## Ti₃SrBa₂O₉ [Cmmm], +1% biaxial strain in the (001) plane
DFT (r2SCAN) results
atomic volume: 12.7 Å³/atom

## Zn₂Cd₄S₃Se₃ [P3̄m1]
MACE-MPA-0 (machine-learned potential) results
enthalpy of formation: -0.45 eV/atom